Simulation summary

HSE06 (partly with r²SCAN force constants) + T-matrix and Boltzmann transport predicts that O at an interstitial site (O_i) in Ga1 P1 (charge q = 0, n_def = 1×10²⁰ cm⁻³) (remark: the same calculation in r2SCAN missed its lab check; rough, as an atom is too loosely held to be harmonic) has a κ_lat at 300 K with defect-induced IFC changes alone (defect mass set to zero) of 52.3 W m-1 K-1.

r²SCAN+rVV10//rev-vdW-DF2 gives the elementary step NH3* → NH2* + H* on N(CH3)2-covered Mo(110) with 2.7 preadsorbed N(CH3)2 per nm² (cell cross-section 1.12 nm^2) (remark: the same calculation in rev-vdW-DF2 missed its lab check on clean surfaces' barriers) an activation barrier relative to the adsorbed reactant of 0.56 eV, a reverse barrier referenced to the products adsorbed separately of 1.76 eV and a coverage-induced shift of the transition-state energy from its clean-surface value, both relative to the gas phase of 0.06 eV.

transition-state theory on HSE06-D3(BJ)//r²SCAN+rVV10 gives the reaction [C2H3O2]* + Ru(C6H6)(chd) → [C2H3O2]Ru(C6H6)* + chd (Ru(C6H6)(chd) = (benzene)(1,3-cyclohexadiene)ruthenium) at a full inhibitor layer of acetic acid (bound by AcOH + NH2* → C2H3O2* + NH3; 4.3 per nm²), less one molecule per cell, on a-Si3N4 surface bearing 4.3 NH2 groups and 4.3 NH groups per nm² (in-plane cell area 1.16 nm², pressure of the gas 10 Pa) (remark: not checked against measurements; from a constrained structure, not a true saddle; its edge-sharing tetrahedra may be unusually reactive; one patch of a glass that a learned potential made; the slab has a lower form; the true top may be higher; with estimated vibrations) a log10 of the net rate per site in s⁻¹ at 150 °C, ignoring competing reactions of -27.9, a log10 of the net rate per site in s⁻¹ at 250 °C, ignoring competing reactions of -22.7 and a log10 of the net rate per site in s⁻¹ at 350 °C, ignoring competing reactions of -19.1.

transition-state theory on r²SCAN+rVV10 predicts that the reaction [C6H6N]* + TiCl4 → Cl* + [C6H6N]TiCl3 at a full inhibitor layer of aniline (bound by aniline + OH* → C6H6N* + H2O; 2.7 per nm²), less one molecule per cell, on a-TiO2 with a surface OH coverage of 4.1 per nm² (in-plane cell area 1.46 nm², pressure of the gas 10 Pa) (remark: not checked against measurements; from a constrained structure, not a true saddle; in the adsorbed product the ligand only bridges to the surface; one patch of a glass that a learned potential made; the products lie above the transition state; with estimated vibrations) has a log10 of the net rate per site in s⁻¹ at 150 °C, ignoring competing reactions of -5.2, a log10 of the net rate per site in s⁻¹ at 250 °C, ignoring competing reactions of -0.7 and a log10 of the net rate per site in s⁻¹ at 350 °C, ignoring competing reactions of 2.3.

rev-vdW-DF2//r²SCAN+rVV10 gives the etch step (*O)SiCl3 + HCl(g) + H2O(g) → *OH + H2O(g) + SiCl4(g) (HCl breaking the last Si-O back bond, with H2O as the proton's relay; once the site has reacted with 1 HCl) on α-quartz SiO2(0001) surface with 9.7 geminal OH groups per nm² (supercell cross-section 1.44 nm²) (remark: r2SCAN+rVV10 missed its lab check on barriers; a lower adsorbed state, with the proton already passed, may exist) an activation barrier relative to the adsorbed reactants of 1.21 eV.

r²SCAN-D4//ωB97X-D3(BJ) predicts that gaseous InCl2(NEtMe) (name: dichloro(ethylmethylamido)indium) (remark: not checked against measurements; the ion is at best metastable) has an IP_ad of 7.72 eV.

r²SCAN+rVV10 gives a short-circuited Ag(001)/BaTiO3(001)/Ag(001) capacitor with a tetragonal P4mm film (16 cation planes thick, ending in TiO2 below and BaO above, fcc Ag strained to fit the film, abrupt single-domain model, polarized toward the top interface) (remark: the same calculation in HSE06 missed its lab check; carriers spilled into the film in r2SCAN+rVV10, so barriers and fields reflect a pinned band edge, not the interface) a conduction-band offset from the electrode Fermi level (P away from the interface) of -0.09 eV, an electron injection barrier at the electrode to which the polarization points of -0.09 eV, a hole Schottky barrier height with polarization pointing away from the interface of 2.31 eV and a Φp (P pointing toward the interface) of 2.32 eV.

r²SCAN+rVV10 predicts that a free-standing (100) slab of monoclinic (P21/c) HfO2 with 6 cation layers (1 × (2 N replacing 3 O) per surface in a 27 Å² cell) (remark: not checked against measurements; the k-mesh can miss a band edge) has an ionization potential (IP) at the face with the higher vacuum level of 5.58 eV, an E_vac − E_VBM at the surface with the lower E_vac of 5.47 eV, an electron affinity of the surface with the higher vacuum level of 2.89 eV, an electron affinity (EA) on the lower-vacuum-level side of 2.78 eV and a calculated electronic band gap (counting any surface states) of 2.69 eV.

r2SCAN meta-GGA gives Pb on Y's site in cubic Y2O3 in Ia-3 (on the 8a site with 6 O neighbours at a mean 2.28 Å) a Pb–O nearest-neighbour bond length for charge +1 of 2.21 Å, a Δr(Pb) from the lattice site, q = +1 of 0.00 Å, a Pb–O nearest-neighbour bond length for charge -2 of 2.51 Å, a Δr(Pb) from the lattice site, q = -2 of 0.33 Å, a Pb–O nearest-neighbour bond length for charge -3 of 2.48 Å and a Δr(Pb) from the lattice site, q = -3 of 0.61 Å.

LAK + Landauer transport predicts that the asymmetric 48.2° grain boundary (5 -7 1)/(-1 -1 1) (Σ15) in fluorite PtAl2 (remark: the same calculation in r2SCAN missed its lab check on pure metals' clean boundaries; a form of nearly equal energy has another resistance) has an area-normalized resistance of 1.03 fΩ m², a mean electron reflectivity seen from the (5 -7 1) grain of 48.0 %, a mean electron reflectivity seen from the (-1 -1 1) grain of 49.1 % and a Landauer G/A of 0.4706 ×10¹⁵ S/m².

LDA on r²SCAN+rVV10 geometries predicts that a free-standing (10-10) film of 8 cation layers cut from α (corundum, R-3c) Al2O3 (indexed on a 4.8 × 4.8 × 13.0 Å cell, bare) (remark: not checked against measurements) has a specific surface energy (mean of both faces) of 2.59 J/m^2, an energy relative to the bulk α (corundum, R-3c) phase of 621.6 meV per cation and an abs. face-to-face vacuum-level offset of 0.00 eV.

r2SCAN meta-GGA predicts that an O atom (neighbours Zn at 2.00 Å (which has 4 O), Zn at 2.00 Å (4 O), Zn at 2.06 Å (4 O), In at 2.25 Å (5 O); 2.62 Å from the defect) at interstitial H (charge 0; as H on metal; nearest metals Zn at 1.8 Å, Zn at 1.9 Å, Zn at 2.9 Å, Zn at 2.9 Å and Ga at 3.2 Å) in non-crystalline In–Ga–Zn oxide with [In]:[Ga]:[Zn] = 1:1:4 (remark: a learned potential made the glass; this form is never the stable one in HSE06) has a contact hyperfine parameter for O-17 of -24.4 MHz, an oxygen-17 principal hyperfine parameter A of smallest magnitude of -14.7 MHz, an oxygen-17 principal hyperfine parameter A of intermediate magnitude of -14.9 MHz and a largest-magnitude principal component of the oxygen-17 hyperfine interaction of -43.5 MHz.

r²SCAN+rVV10 gives (Li, In) co-doped layered hexagonal ZnO with 8.33% Li and 8.33% In on the cation sites, layers held flat (zero external stress, random alloy modelled by one Zn40Li4In4O48 SQS) (remark: not checked against measurements) a cell parameter a of 3.434 Å and a lattice constant c of 4.468 Å.

DFT-LDA predicts that polar o-HfO2 with 3.12% of the cations replaced by Sr and 1.56% of the O sites left vacant as compensation (in-plane lattice fixed to the polar phase's (111) plane at -2% biaxial strain, most stable orientation of this phase, one Hf31SrO63 special quasirandom structure) (remark: not checked against measurements) has a total energy difference with respect to the Pca2_1 ferroelectric film of 0.0 meV per formula unit.

HSE06 hybrid DFT gives H at an interstitial site (H_i) in Si (total magnetic moment 0 μB for q = +1 and 1 μB for q = 0) (remark: one charge is never the lowest (negative U); such values missed their lab check) a reorganization energy in charge state +1, from the optimized geometry of charge state 0 of 0.04 eV, a Huang–Rhys factor in charge state +1, starting from the geometry of charge state 0 of 1.3, an effective mode energy in charge state +1, one-dimensional +1/0 configuration coordinate of 36 meV, a reorganization energy in charge state 0, from the optimized geometry of charge state +1 of 0.04 eV, a Huang–Rhys factor in charge state 0, starting from the geometry of charge state +1 of 1.2 and an effective mode energy in charge state 0, one-dimensional +1/0 configuration coordinate of 34 meV.

ωB97X-D3(BJ) predicts that gaseous NiF⁻ (triplet, anion of: nickel monofluoride) (remark: a ground state's spin is unsure) has a distance between Ni and F of 1.852 Å.

PBEsol on r²SCAN geometries gives Al migration by the vacancy mechanism in WSi2 in I4/mmm (on Si's site, paired with a vacancy of Si, rich limits set by the pure elements or spontaneous vacancies, ignoring other compounds) (remark: the same calculation in r2SCAN missed its lab check; may not be converged with the cell's size; diffusion in real samples may be far faster) a diffusion activation energy at the equilibrium vacancy concentration under W-rich conditions of 2.44 eV and a diffusion activation energy at the equilibrium vacancy concentration under Si-rich conditions of 3.11 eV.

LAK with a full core hole on r²SCAN geometries predicts that an O atom (neighbours Zn at 1.95 Å (which has 4 O), Zn at 2.03 Å (4 O), Zn at 2.10 Å (4 O), In at 2.12 Å (4 O); 2.12 Å from the defect) at an O vacancy (charge +2; the missing O was bonded to 2 In and 2 Zn; nearest metals Zn at 2.0 Å, Zn at 2.4 Å, In at 2.4 Å, In at 2.7 Å and Zn at 3.0 Å) in amorphous In-Ga-Zn oxide (In:Ga:Zn = 5:1:6) (1 eV broadening, energy scale calibrated to ZnO's measured peak) (remark: not checked against measurements; a learned potential made the glass) has a σ_peak (O K-edge absorption, 1st of 4 peaks) of 0.76 Mb, a σ_abs at O K-edge peak 2 of 4 of 0.87 Mb, a maximum cross-section of the 3rd of 4 peaks in the O K-edge absorption spectrum of 0.75 Mb and an absolute height of the 4th of 4 oxygen K-edge XAS peaks of 0.54 Mb.

LAK on r²SCAN geometries predicts that a Ga atom (bonded to 4 O; 3.84 Å from the defect) at interstitial H (charge -1; as a hydroxyl; nearest metals In at 2.5 Å, In at 2.7 Å, In at 2.7 Å, In at 2.7 Å and In at 2.8 Å) in In-Ga-O in the amorphous phase (In:Ga at. ratio 3:1) (remark: such values missed their lab check; a learned potential made the glass; it may ionize in a larger cell; metals trap two of the electrons, and in HSE06 such forms are almost never as stable as charge +1) has a ⁷¹Ga quadrupole coupling constant (C_Q) of 18.6 MHz.

HSE06 on r²SCAN geometries predicts that an O atom (bonded to 2 In and 1 Ga; 3.03 Å from the defect) at interstitial H (charge -1; as a hydroxyl; nearest metals Zn at 2.4 Å, Ga at 2.6 Å, In at 2.6 Å, In at 2.7 Å and Ga at 2.9 Å) in amorphous InGaZnO4 of low density (5.24 g/cm³) (remark: such values missed their lab check; a learned potential made the glass; metals trap two of the electrons, and in HSE06 such forms are almost never as stable as charge +1) has a ¹⁷O NMR quadrupolar coupling parameter C_Q of 4.69 MHz.

HSE06-D3//r²SCAN+rVV10 predicts that MoO2Cl2 on Si0.5Ge0.5(100) where every dimer has OH on its Si atom and H on its Ge atom, these alternating sides along the row (coverage 0.82 per nm², reacted: split into MoOCl2 (on Ge and H) and O (on Ge and Si), 1 Mo-O bond opened) (remark: not checked against measurements; one random arrangement of the alloy; other products may be lower) has a reactive adsorption energy from the gas (negative if exothermic) of -1.60 eV.

r2SCAN meta-GGA gives a missing silicon atom near the interface of pseudomorphic Si0.5Ge0.5 on Si(001) (4.9 Å from interface 1 on the Si0.5Ge0.5 side, at a site with 2 Ge and 2 Si nearest neighbours) (remark: one site in one model; the same calculation in HSE06 missed its lab check) an Et − Ev (0/-1), Si0.5Ge0.5 of 0.15 eV and an Et − Ev (-1/-2), Si0.5Ge0.5 of 0.39 eV.

r2SCAN meta-GGA predicts that an O atom (bonded to 2 In, 1 Ga and 1 Zn; 3.45 Å from the defect) at interstitial H (charge +1; as a hydroxyl; nearest metals Ga at 2.3 Å, Ga at 2.3 Å, Zn at 2.7 Å, In at 2.8 Å and Zn at 3.0 Å) in non-crystalline In–Ga–Zn oxide with [In]:[Ga]:[Zn] = 2:1:2 (remark: such values missed their lab check; a learned potential made the glass) has a ¹⁷O NMR quadrupolar coupling parameter C_Q of 3.32 MHz and a quadrupolar asymmetry of 0.88.

ωB97M-V/SMD//B3LYP-D4 with no outer waters gives [Ta(C6H5O7)(OH)3]⁻ dissolved in water (distorted octahedral, singlet, ligand bound by 1 alcohol O and 2 carboxyl O, protonated at carboxyl O; ligand, in any protonation state: citrate) a Wiberg bond order from Ta to the ligand's alcohol O of 0.77, a minimum Wiberg bond order between Ta and a carboxyl O of the ligand of 0.40, a highest Ta–O(carboxyl) Wiberg bond order of 0.46, a minimum Ta–OH Wiberg bond order of 0.91 and a highest WBI among the Ta–OH bonds of 0.94.